DFT results

When YSi2TaO8 in I-4 is calculated with r2SCAN meta-GGA (remark: without LO-TO splitting), the maximum zone-center phonon frequency (no LO-TO splitting) is 881 1/cm.